Calculated properties

crystal; space group; case; functional; remark; substitution energy E_sub [eV]
Y4N3; Pm-3m; O substituting for N, 1 in 24; r2SCAN+D3(BJ)-ATM; doubtful; -2.64
MoTa2Zr2C5; Imm2; B_{C} center (site 2 of 5), 1 out of 15; GGA-PBEsol; doubtful: it relaxed to a cell whose proportions differ from the given one's by over 8%; 0.05
AlZnY2; Amm2; Cd_{Zn} center, 1 out of 6; r²SCAN; -; 0.12
La7Pt2Te2; Imm2; Sr substituting for La (3-fold site), 1 in 21; vdW-DF3-opt2; doubtful: it includes the strain energy of another functional's geometry; 0.18